FeSTe (010) surface [Pmn2₁], 4.9 Å slab by r2SCAN (remark: doubtful) => work function 5.11 eV